{"formula": "SrRuO₃/t-BaTiO₃ (P4mm)/SrRuO₃ (001) junction with SrO-terminated electrodes at zero bias (short circuit)", "case": "tFE = 17 cation layers, TiO₂-terminated, film strain εxx = εyy = -0.6%, cubic perovskite SrRuO₃ strained to the FE lattice, sharp interfaces, single domain", "xc": "r2SCAN+rVV10", "remark": "not checked against measurements; sensitive to spin", "dielectric displacement at the film centre [μC/cm²]": 24.6}
{"formula": "MFM capacitor at 0 V (ferroelectric: tetragonal P4mm KNbO₃ (001), both electrodes: Ag (001))", "case": "17 cation planes thick, ending in KO, fcc Ag strained to fit the film, abrupt single-domain model", "xc": "r2SCAN+rVV10", "remark": "not checked against measurements; sensitive to the k-mesh; carriers spilled into the film in r2SCAN+rVV10, so barriers and fields reflect a pinned band edge, not the interface", "dielectric displacement at the film centre [μC/cm²]": 19.5}
{"formula": "SrRuO₃/t-PbTiO₃ (P4mm)/SrRuO₃ (001) junction with SrO-terminated electrodes at zero bias (short circuit)", "case": "17 cation planes thick, ending in TiO2, cubic perovskite SrRuO3 strained to fit the film, abrupt single-domain model, with Zr in place of all the outermost cations at its top interface, polarized away from the top interface", "xc": "r2SCAN+rVV10", "remark": "not checked against measurements; sensitive to spin; carriers spilled into the film in r2SCAN+rVV10, so barriers and fields reflect a pinned band edge, not the interface", "dielectric displacement at the film centre [μC/cm²]": 65.4}
{"formula": "polar Pca2_1 ZrO₂(001) slab between two CoAl(110) electrodes held at the same potential", "case": "8 cation layers, mismatch taken up by straining the CsCl-type CoAl, abrupt interfaces, no domain walls, P = 0 taken at cubic fluorite", "xc": "r2SCAN+rVV10", "remark": "not checked against measurements; the electrode is strained by up to 6.5%; sensitive to spin", "dielectric displacement at the film centre [μC/cm²]": 67.5}
{"formula": "short-circuited capacitor of tetragonal P4mm KNbO₃(001) with Co-terminated CoAl(001) electrodes", "case": "17 cation-containing layers, NbO₂ facing the electrodes, CoAl of CsCl type strained into registry with the film, atomically abrupt, monodomain", "xc": "r2SCAN+rVV10", "remark": "not checked against measurements; sensitive to the k-mesh; carriers spilled into the film in r2SCAN+rVV10, so barriers and fields reflect a pinned band edge, not the interface", "dielectric displacement at the film centre [μC/cm²]": 23.0}
{"formula": "(0001)-oriented wurtzite GaN between shorted (110)-oriented chromium electrodes", "case": "8 cation planes thick, bcc Cr strained to fit the film, single domain", "xc": "r2SCAN+rVV10", "remark": "not checked against measurements; an interface reacted; sensitive to spin; carriers spilled into the film in r2SCAN+rVV10, so barriers and fields reflect a pinned band edge, not the interface", "dielectric displacement at the film centre [μC/cm²]": 141.7}
{"formula": "a shorted capacitor of wurtzite Al0.75Sc0.25N (0001) between Cr(111) electrodes", "case": "8 cation planes thick, ordered alloy with zigzag chains of the rarer cation, bcc Cr strained to fit the film, abrupt single-domain model", "xc": "r2SCAN+rVV10", "remark": "not checked against measurements; the electrode is strained by up to 7.1%; an electrode reconstructed; sensitive to spin", "dielectric displacement at the film centre [μC/cm²]": 116.5}
{"formula": "orthorhombic (Pca2_1) Hf₀.₅Zr₀.₅O₂(001) ferroelectric capacitor with O-terminated RuO₂(100) electrodes at zero bias", "case": "8 cation planes thick, ordered alloy, rutile RuO2 strained to fit the film, abrupt single-domain model, polarization counted from cubic fluorite", "xc": "r2SCAN+rVV10", "remark": "not checked against measurements; sensitive to spin; the film became distorted at an interface", "dielectric displacement at the film centre [μC/cm²]": 30.6}
{"formula": "SrVO₃/t-BaTiO₃ (P4mm)/SrVO₃ (001) junction with SrO-terminated electrodes at zero bias (short circuit)", "case": "monodomain ferroelectric of 17 cation planes with TiO₂ terminations, cubic-perovskite-type SrVO₃ epitaxially strained to it, atomically sharp interfaces", "xc": "r2SCAN+rVV10", "remark": "not checked against measurements; sensitive to spin; carriers spilled into the film in r2SCAN+rVV10, so barriers and fields reflect a pinned band edge, not the interface", "dielectric displacement at the film centre [μC/cm²]": 25.3}
{"formula": "MFM capacitor of tetragonal (P4mm) BaTiO₃ (001) with its TiN(001) top and bottom electrodes shorted", "case": "16 cation planes thick, ending in TiO2 below and BaO above, rock-salt TiN strained to fit the film, abrupt single-domain model, polarized away from the top interface", "xc": "r2SCAN+rVV10", "remark": "not checked against measurements; the electrode is strained by up to 6.1%; carriers spilled into the film in r2SCAN+rVV10, so barriers and fields reflect a pinned band edge, not the interface; rough, as the potential in the film isn't linear", "dielectric displacement at the film centre [μC/cm²]": 34.7}
{"formula": "short-circuited VN(001)/wurtzite AlN(0001)/VN(001) capacitor", "case": "8 cation layers thick, rock-salt VN strained to match the film, abrupt interfaces, single domain", "xc": "r2SCAN+rVV10", "remark": "not checked against measurements; the electrode is strained by up to 7.3%; an electrode reconstructed; sensitive to spin", "dielectric displacement at the film centre [μC/cm²]": 135.7}